formula, symmetry, system, functional, surface formation energy [J m⁻²]
InAuPd, R-3m, "(11-20) surface, 4.4 Å thin film", r²SCAN, 0.83